Computed values

Q: What does r2SCAN on r2SCAN+rVV10 geometries give for the adsorbed product of the step O-H* + Si(OEt)4 → O-Si(OEt)3* + EtOH on SiO2 (amorphous, 4.1 surface OH per nm²) (surface coverage 0.69 nm⁻²) (remark: one small patch, and a learned potential made the glass; the surface is metastable, as it has a lower form; the product may have lower forms)?
A: The vacuum-level shift upon adsorption (vs. the adsorbate-free surface) is -0.32 eV.

Q: What does r2SCAN on r2SCAN+rVV10 geometries give for intact adsorbed AlEt3 on hydroxylated monoclinic HfO2(-111), with 2.3 terminal OH and 2.3 bridging OH per nm² (coverage 0.76 per nm²) (remark: a bond of the surface opens)?
A: The vacuum-level shift upon adsorption (vs. the adsorbate-free surface) is 0.09 eV.

Q: What does r2SCAN on r2SCAN+rVV10 geometries give for reacted HfI4 (split into HfI3 (on N) and I (on Si)) on a-Si3N4 with 4.3 NH2 sites and 4.3 NH sites per nm² of surface (surface coverage 0.86 nm⁻²) (remark: one small patch, and a learned potential made the glass; the surface is metastable, as it has a lower form; other products may be lower)?
A: The vacuum-level shift upon adsorption (vs. the adsorbate-free surface) is 2.28 eV.

Task: estimate the r2SCAN on r2SCAN+rVV10 geometries result for intact adsorbed HNEt2 on Al2O3 (amorphous, 7.2 surface OH per nm²) (surface coverage 0.90 nm⁻²) (remark: one small patch, and a learned potential made the glass; the surface is metastable, as it has a lower form).
Answer: vacuum-level shift upon adsorption (vs. the adsorbate-free surface) -0.74 eV